Bi2FeO6Sr [R3], +3% uniaxial strain along [0001] by r²SCAN -> largest atomic spin magnetic moment 4.043 μ_B, total energy per atom referenced to zero strain 3.286 meV atom⁻¹, tension-positive uniaxial stress 2.563 GPa
LaCoPtSi2 [P4/nmm] by vdW-DF2 -> magnetic moment per atom 0.10 μ_B/atom
CoCuRu [P3m1] by TM -> magnetic moment per atom 0.53 μ_B/atom
AlO6V2 [C2/m] by SevenNet-l3i5 (machine-learned potential) (remark: doubtful: it relaxed to a cell whose proportions differ from the given one's by over 8%) -> volume per atom 13.6 Å^3/atom